First-principles data

PBEsol predicts that Al substituting for Pb (8-fold site) in alpha-Pb3V2O8 (C2) (1 in 6) has a mean dopant–neighbour distance over the 8 closest atoms of 2.471 Å and a change in average atomic volume of 0.546 %.

PBEsol gives the Ag_Pb defect (site 2 of 2) in O9 Pb3 Ti2 Zr1 (#25) (1 out of 6) (remark: doubtful: the result may have an error that comes from the set-up or the analysis) a mean dopant–neighbour distance over the 8 closest atoms of 2.604 Å.

PBE gives the Si_Bi defect (site 2 of 2) in As1 Bi2 O8 V1 (#5) (1 out of 4) a mean dopant–neighbour distance over the 8 closest atoms of 2.397 Å and a change in average atomic volume of 2.492 %.

PBE predicts that the Ge_Si defect in B31 NiSi (1 out of 16) has a mean dopant–neighbour distance over the 8 closest atoms of 2.488 Å and a change in average atomic volume of 0.789 %.

PBEsol predicts that the Au_Sn defect in Se2 Sn1 Zn1 (#6) (1 out of 8) has a mean dopant–neighbour distance over the 8 closest atoms of 3.187 Å and a change in average atomic volume of -1.210 %.